Computed values

compound, symmetry, case, theory, result
Nb5N7, C2/m, -, r²SCAN, volume per atom 12 A^3/atom
Sn2SI2, C2/m, -, HSE06, theoretical electronic band gap 2.4 eV
Sr4Al6O13, I-43m, -, r²SCAN+rVV10, net spin moment 0.0 μ_B/atom
Ba5Sn3, I4/mcm, -, "r²SCAN, from the Fermi surface", direction-averaged plasma frequency 0.80 eV
Ti2B2N, P6_3/mmc, -, r²SCAN, net spin moment 0.0 μ_B/atom
PbMo2O6, P4/mmm, "wavelength: 633, thickness: 10", GGA-PBEsol, minimum plasma energy over polarizations 2.24 eV; intermediate principal plasma energy normalized to the largest 1; energy width ΔE of the transparent range above the lowest plasmon resonance 0.82 eV; reflectance (633 nm) 15 %; localized surface plasmon resonance quality factor −ε1/ε2 at 633 nm 0.00; lightness L* 43
ScMoC2, Pmmn, -, r²SCAN, net spin moment 0.0 μ_B/atom
zinc-blende Ge0.5Si0.5, F-43m, -, r²SCAN, ρ 3.92 g/cm3; energy above the lowest-energy combination of other phases 14 meV per atom; cohesive energy of the solid 4.26 eV/atom
Y2MgCu2, P4/mbm, -, r²SCAN, photon-energy span of the hyperbolic band 0.00 eV; lightness L* 78; CIELAB a* 3; CIELAB b* 2; minimum plasma energy over polarizations 3.93 eV; solar-weighted absorptance of a planar surface 35 %
NaCaP, Pmc2_1, -, GGA-PBEsol, net spin moment 0.0 μ_B/atom
CuSi4P3, R3m, -, HSE06, net spin moment 0.0 μ_B/atom
CsKCdSiS4, I-4, -, r²SCAN, theoretical electronic band gap 3.2 eV
Be(BF4)F, I2_12_12_1, -, r²SCAN+rVV10, lowest zone-centre optical mode frequency -23 cm^-1; maximum zone-center phonon frequency with LO-TO splitting 1366 cm^-1
CaY2Ge2Te2, R-3m, -, r²SCAN+rVV10, theoretical electronic band gap 0.0 eV
Na2Hf(OH)6, R-3, -, r²SCAN+rVV10, net spin moment 0.0 μ_B/atom
TiSe3, P2_1/m, -, r²SCAN+D4, heat of formation -1.0 eV/atom